Computed values

1. hydroxylated (001) surface of anatase TiO<sub>2</sub> with 4.7 terminal OH groups per nm², surface Ti atom (bonded to 6 O; 1.5 Å below the adsorbate-free surface's top heavy atom) beside reacted SiH2I2 (split into H2ISi (on O) and I (on Ti)), 0.78 nm⁻² coverage: r2SCAN ΔSCF on r2SCAN+rVV10 geometries (remark: its lab check passed, but had no case like this; the real surface's full reconstruction is left out; its calibration, in a metal, may not carry over; other products may be lower; less sure, as electrons probably drifted into a level that the hole pulls down; less sure for a transition metal in a compound) core-level Ti 2p3/2 binding energy (from the vacuum level of the adsorbate-free surface, calibrated to one measured line) 462.89 eV
2. bare TiN(100), surface Ti atom (bonded to 5 N, and to O of the adsorbate; 0.1 Å above the adsorbate-free surface's top heavy atom; one of 2 alike) beside intact adsorbed SO2, coverage 0.86 per nm²: RPBE ΔSCF on r2SCAN+rVV10 geometries (remark: its lab check passed, but had no case like this; its calibration, in a metal, may not carry over) core-level Ti 2p3/2 binding energy (from the Fermi level, calibrated to one measured line) 455.27 eV
3. clean Ti(0001), surface Ti atom (bonded to 9 Ti, and to O of the adsorbate; level with the adsorbate-free surface's top heavy atom; one of 6 alike) beside reacted RuO4 (split into ORu (on Ti) and 3 × O (on Ti)), 0.84 nm⁻² coverage: RPBE ΔSCF on r2SCAN+rVV10 geometries (remark: its lab check passed, but had no case like this; other products may be lower) core-level Ti 2p3/2 binding energy (from the Fermi level, calibrated to one measured line) 453.88 eV, core-level Ti 2p3/2 binding-energy shift (relative to the substrate's own line) 0.15 eV
4. hydroxylated wurtzite ZnO(10-10) bearing terminal OH, bridging OH and H<sub>2</sub>O at 3.0, 3.0 and 3.0 per nm² respectively, Ti atom (in C9H21O3Ti; bonded to 3 O, and to O of the surface) of the adsorbed product of the step O-H* + Ti(OiPr)4 → O-Ti(OiPr)3* + iPrOH, 0.75 nm⁻² coverage: r2SCAN ΔSCF on r2SCAN+rVV10 geometries (remark: its lab check passed, but had no case like this; its calibration, in a metal, may not carry over; the product may have lower forms; less sure, as electrons probably drifted into a level that the hole pulls down; less sure for a transition metal in a compound) core-level Ti 2p3/2 binding energy (from the vacuum level of the adsorbate-free surface, calibrated to one measured line) 461.35 eV